DFT results

* In2AsSb in P-4m2: PET-OMat-S (machine-learned potential) elastic constant C44 28.18 GPa, Poisson's ratio (Hill average) 0.294, Vickers hardness (empirical estimate) 3.171 GPa, longitudinal speed of sound in a polycrystal 3.663 km/s, transverse speed of sound in a polycrystal 1.980 km/s, elastic Debye temperature 205.0 K
* RuFe in Fd-3m: DFT (LDA) (remark: not the ground state; doubtful) energy relative to the R-3m order 6.162 meV/atom